Simulation summary

[PBEsol+D3] beta-Ga2O3 in C2/m, (100) surface, 11.9 Å film: valence band maximum below the vacuum level = 7.08 eV
[HSE06@PBE] ordered Sn₀.₂₅Si₀.₂₅Ge₀.₅(110) surface in No. 122, H-passivated thin film, t = 8.3 Å: valence band maximum below the vacuum level = 4.89 eV
[PBE+rVV10L] WSSe in R3m, sheet, 2 layers (remark: doubtful): valence band maximum below the vacuum level = 4.40 eV
[LDA] MgAl2N2 in R-3m, (11-20) surface, 9.1 Å film: valence band maximum below the vacuum level = 4.26 eV